DFT results

| formula | case | method | result |
|---|---|---|---|
| indium phosphide (InP) | $\mathrm{Va_{In}}$–$\mathrm{Va_{P}}$ pair, charge state +1, total spin 1/2, point group approx. Cs | PBEsol on HSE06 geometries | spin population summed over all In atoms 0.07 electrons; spin population summed over all P atoms 0.93 electrons |
| cubic In$_{2}$O$_{3}$ | $\mathrm{N_{i}}$, q = 0, S = 1/2, approximately C1 symmetry | DD-PBE0 on HSE06 geometries | spin population summed over all In atoms 0.03 electrons; spin population summed over all N atoms 0.55 electrons; spin population summed over all O atoms 0.42 electrons |